Simulation summary

Within r2SCAN+rVV10, a Co substitutional on Al in chalcopyrite AgAlSe2 (I-42d) (substitution level 1/8) is found to have a net spin moment of the cell of 3.926 μB and a largest spin moment on one atom of 2.491 μB.
Within r2SCAN meta-GGA, a Mo substitutional on Ti in ecandrewsite (ZnTiO3) (substitution level 1/8) is found to have a net spin moment of the cell of 2 μB.
Within GGA-PBEsol, a neutral Sc-on-Na antisite (site 2 of 2) in Na2LiScCl6 (R3) (40-atom cell) is found to have a net spin moment of the cell of 2 μB and a largest spin moment on one atom of 0.537 μB.
A neutral In vacancy defect (site 2 of 2) in Al5 As3 In2 P4 (R3m) (42-atom simulation cell) was studied in r2SCAN+rVV10 (remark: doubtful), where its net spin moment of the cell equals 0.993 μB.